Calculated properties

DFT-HSE06 run on Cs₂SrCdCl₆ in Fm3̄m, no. 225 finished: electron band mass = 0.40 m_0